Computed values

We ran r²SCAN on Ba2ThGeO6 (Fm-3m) and found that its formation enthalpy is -3.03 eV per atom.
When Au2CmBr5 (P-1) is calculated with r2SCAN+rVV10, the formation enthalpy is -1.07 eV per atom.
When Sc2FeRh5B2 (P4/mbm) is calculated with r²SCAN, the formation enthalpy is -0.81 eV per atom.
When LaBeGa (P-6m2) is calculated with r²SCAN, the formation enthalpy is -0.39 eV per atom.
We ran r²SCAN on GaSbSe (Pm) and found that its formation enthalpy is -0.42 eV per atom.
When BiNbSe4 (P63/mmc) is calculated with r2SCAN+rVV10, the formation enthalpy is -0.48 eV per atom.
When Cu4SnTe4 (P-1) is calculated with r2SCAN+rVV10, the formation enthalpy is -0.10 eV per atom.
When CuMgMnPtSe4 (P3m1) is calculated with r2SCAN+rVV10, the formation enthalpy is -0.64 eV per atom.
We ran r²SCAN on VPd4Cu3 (Im-3m) and found that its formation enthalpy is -0.17 eV per atom.
When LiV6OF23 (Cm) is calculated with r2SCAN+U+rVV10, the formation enthalpy is -2.94 eV per atom.
When MgSb5 (C2/m) is calculated with r2SCAN+rVV10, the formation enthalpy is -0.11 eV per atom.
We ran r²SCAN on LiHgPb2 (P4mm) and found that its formation enthalpy is -0.16 eV per atom.
We ran r²SCAN on Mn2NiPdCu4 (P4/mmm) and found that its formation enthalpy is -0.13 eV per atom.
We ran r²SCAN on LiMgHf2Ir2AlSn (R3m) and found that its formation enthalpy is -0.77 eV per atom.
When Zn4HfN4 (Pnma) is calculated with r²SCAN, the formation enthalpy is -0.50 eV per atom.
We ran r²SCAN on BaPt2O5 (P-1) and found that its formation enthalpy is -1.28 eV per atom.
We ran r2SCAN+rVV10 on Cu2O2(SeO4) (C2/c) and found that its formation enthalpy is -0.47 eV per atom.
When Zr2Zn2Sn (Pmmm) is calculated with r²SCAN, the formation enthalpy is -0.41 eV per atom.
When SiB2O5 (I41/a) is calculated with r2SCAN+rVV10, the formation enthalpy is -2.68 eV per atom.
We ran r2SCAN+rVV10 on Sc2Pd5Bi3 (C2/m) and found that its formation enthalpy is -0.62 eV per atom.
We ran r²SCAN on Sr3Y2Si3 (Pnma) and found that its formation enthalpy is -0.46 eV per atom.
We ran r²SCAN on NiCuP (P-62m) and found that its formation enthalpy is -0.24 eV per atom.
We ran r2SCAN+rVV10 on CuMgCrTe3 (P-6c2) and found that its formation enthalpy is -0.46 eV per atom.
We ran r2SCAN+U on CrNbO4 (I41md) and found that its formation enthalpy is -2.75 eV per atom.
When CuC8 (Pmmm) is calculated with r2SCAN+rVV10, the formation enthalpy is 0.31 eV per atom.
When KPd6TiS8 (Pm-3) is calculated with r²SCAN, the formation enthalpy is -0.71 eV per atom.
When ScIn4N5 (P3m1) is calculated with r²SCAN, the formation enthalpy is -0.44 eV per atom.
When CsLiMnS2 (I-4m2) is calculated with HSE06, the formation enthalpy is -1.38 eV per atom.
When Cu2PSe4F (C2/m) is calculated with r2SCAN+rVV10, the formation enthalpy is -0.53 eV per atom.
When Mn3As (P4/nmm) is calculated with r2SCAN+rVV10, the formation enthalpy is -0.28 eV per atom.
We ran r²SCAN on SrMn3HfN5 (R3m) and found that its formation enthalpy is -0.86 eV per atom.
We ran r²SCAN on Ti5Si2O (C2/m) and found that its formation enthalpy is -1.23 eV per atom.